{"compound": "B2 FeSi", "system": "+3% biaxial strain in the (001) plane", "method": "TPSS", "density of states within about 0.2 eV of the Fermi level [states/eV per atom]": 0.347}
{"compound": "In4TeSe2S", "space_group": "Cm", "system": "-4.5% biaxial strain in the (100) plane", "method": "r2SCAN+D3(BJ)", "volume [Å³/atom]": 28.7}
{"compound": "KHg2InSe4 (potassium mercury indium selenide)", "space_group": "I222", "method": "r²SCAN", "remark": "without LO-TO splitting", "top optical phonon [cm-1]": 240}
{"compound": "ZrNbCN", "space_group": "Pmma", "method": "r²SCAN", "calculated band gap [eV]": 0.00}
{"compound": "Cs4CuBr3 (cesium copper bromide)", "space_group": "Cmmm", "method": "vdW-DF2", "remark": "doubtful", "hole mass (harmonic mean over directions) [m_e]": 2.897}
{"compound": "Zn2TiSnO6 (zinc titanium tin oxide)", "space_group": "R3", "system": "on the lattice of Zn2TiGeO6", "method": "HSE", "lowest optical phonon at the zone centre (negative if imaginary) [cm⁻¹]": 132.5}
{"compound": "intermetallic NbPt2", "space_group": "Immm", "system": "-1.6% biaxial strain in the (001) plane", "method": "PET-MAD-S 1.6 (machine-learned potential)", "remark": "without LO-TO splitting", "top optical phonon [cm-1]": 204}
{"compound": "NbO-type WN", "method": "r²SCAN", "phonon-limited resistivity at 300 K [μΩ cm]": 19.4}
{"compound": "Nb2Fe", "space_group": "P-3m1", "system": "on the lattice of Nb2Ru", "method": "GGA-PBEsol", "density of states within about 0.2 eV of the Fermi level [states/eV per atom]": 0.999, "spin polarisation near the Fermi level [%]": 23.32, "largest spin moment on one atom [μB]": 1.135}
{"compound": "In3GaAlAs5 (indium gallium aluminum arsenide)", "space_group": "Cm", "method": "HSE", "calculated band gap [eV]": 0.89}
{"compound": "intermetallic WGaAl2", "space_group": "I4/mmm", "method": "GGA-PBEsol", "energy of formation [eV/atom]": -0.06}
{"compound": "Mn2OsSi (manganese osmium silicide)", "space_group": "Pmmm", "method": "r²SCAN", "remark": "doubtful", "net moment [μB/atom]": 0.50}
{"compound": "intermetallic Ti3RhNi2", "space_group": "P4/mmm", "method": "r²SCAN", "lowest optical phonon at the zone centre (negative if imaginary) [cm⁻¹]": 66.84}
{"compound": "InAl2N3 (indium aluminum nitride)", "space_group": "Imm2", "system": "+1% biaxial strain in the (010) plane", "method": "r²SCAN", "lattice constant a [Å]": 3.243, "lattice constant b [Å]": 9.665, "lattice constant c [Å]": 4.624, "density [g/cm³]": 4.830, "mean distance to the nearest neighbour [Å]": 1.931, "shortest distance from In to its first shell of neighbours [Å]": 2.146}
{"compound": "Mo2PtNi", "space_group": "Pmmm", "method": "DFT-LDA", "lowest optical phonon at the zone centre (negative if imaginary) [cm⁻¹]": 124.4}
{"compound": "Al4GaNPAs3", "space_group": "Cm", "method": "HSE", "volume [Å³/atom]": 19.5}